## Si(001)-(2×1) with all other surface sites capped by H, reaction Cl* + H* → HCl(g) (recombinative desorption; both atoms leave one Si atom) with both atoms from the first of two neighbouring top atoms that aren't dimerised (SiH-Cl and GeH-H), 2.36 nm² surface cell
ωB97M-V//r2SCAN+rVV10 results
remark: not checked against measurements
reaction energy (to the separated products): 2.50 eV
reaction energy (to the adsorbed products, before desorption): 2.32 eV
desorption energy of the gaseous product: 0.18 eV

## Sr-doped polar orthorhombic ZrO<sub>2</sub> (Pca2₁) with Sr on 6.25% of cation sites and charge-compensating vacancies on 3.12% of O sites, (111) growth plane, 0% biaxial strain, disorder represented by a single quasi-random Zr<sub>30</sub>Sr<sub>2</sub>O<sub>62</sub> supercell
r2SCAN+rVV10 results
mean Born effective charge of Sr: 2.64 e
mean Born effective charge of Zr: 5.32 e
mean Born effective charge of O: -2.66 e

## SiO2 on Si(001) (model 2), Si atom (bonded to 2 O at 1.64 Å and 2 Si at 2.43 to 2.44 Å; 0.8 Å into the Si from the interface) in a stack
HSE06 results
remark: one small model of the interface
intrinsic-atomic-orbital (IAO) charge of Si (ground state): 1.07 e

## amorphous In-Zn oxide (In:Zn = 1:3), O atom (neighbours Zn at 1.87 Å (which has 3 O), Zn at 2.00 Å (5 O), Zn at 2.01 Å (4 O), In at 2.26 Å (6 O); 3.16 Å from the defect) at an O vacancy (charge 0; the missing O was bonded to 1 In and 3 Zn; nearest metals Zn at 1.7 Å, Zn at 1.8 Å, In at 2.0 Å, Zn at 2.4 Å and In at 3.3 Å)
LAK with a full core hole on r2SCAN geometries results
remark: such values missed their lab check; a learned potential made the glass
shift of the onset of the O K-edge absorption (relative to the same atom without the defect): -0.49 eV
shift of the centroid of the O K-edge absorption (relative to the same atom without the defect): 0.13 eV

## boron nitride (space group F-43m), hydrogen in an interstitial position, defect charge -1, concentration 1e20 cm⁻³, carrier-phonon scattering not included
r2SCAN + T-matrix and Boltzmann transport results
remark: this method missed its lab check on dopants that give free carriers; the defect's scattering is probably a little low
lattice thermal conductivity at 300 K (free paths limited by boundaries to 20 nm): 55.8 W/(m K)
lattice thermal conductivity at 300 K (free paths limited by boundaries to 100 nm): 134 W/(m K)
lattice thermal conductivity at 300 K (free paths limited by boundaries to 1000 nm): 250 W/(m K)

## gas-phase reaction SiHF3 → SiF3 + H
ωB97M-V//PBE0-D3(BJ) results
bond dissociation enthalpy at 298 K: 422.1 kJ/mol
Gibbs energy of reaction at 298 K and 1 bar: 386 kJ/mol
Gibbs energy of reaction at 500 K and 1 bar: 361 kJ/mol
Gibbs energy of reaction at 700 K and 1 bar: 336 kJ/mol

## wurtzite AlN (space group P63mc), interstitial C, charge +3, spin 1/2, about C3v symmetry, nucleus: Al with 3 N at 1.83 to 1.85 Å, 3.86 Å from the atom with the most spin, mean of 3 alike
DD-PBE0 on HSE06 geometries results
remark: this charge is never the stable one; a lower, rearranged state exists
quadrupole coupling eQVzz/h of ²⁷Al: 26.7 MHz
net spin on the atom (in its Voronoi cell): 0.007 electrons

## gas-phase reaction InMe2(acac) → InMe2 + acac, acac: acetylacetonato
CCSD(T)//PBE0-D3(BJ) results
remark: not checked against measurements
bond dissociation enthalpy at 298 K: 400.0 kJ/mol